DFT results

| Crystal | Space group | Method | Remark | Energy of mixing from Ba4SbI5 and Ba4SbCl5 in the C2/m structure [meV/atom] |
|---|---|---|---|---|
| Ba₄SbI₂Cl₃ | Cm, #8 | DFT (r2SCAN) | doubtful: the cell and its end members may not have kept one structure | 21.87 |
| Ba₄SbICl₄ | Cm, #8 | DFT (r2SCAN) | doubtful: the cell and its end members may not have kept one structure | -14.31 |
| Ba₄SbI₄Cl | Immm, #71 | PBEsol0+SOC | doubtful: the cell and its end members may not have kept one structure | 16.04 |